According to r2SCAN, the Si_Ru-O_i pair in hexagonal ruthenium metal (Ru) in P6_3/mmc (96-site supercell, 3.19 Å apart, sharing 2 host neighbours, O beside 4 Ru) has a nearest O–Ru separation of 1.88 Å.